Simulation summary

## rhombohedral N2 Na1 Ta1 (R-3m), (11-20) surface, 9.3 Å film
HSE06@PBE results
calculated electronic band gap: 2.62 eV

## rutile SnO2
HSE06@PBE results
calculated electronic band gap: 2.75 eV
expt.: band gap = 3.5 eV (approximate)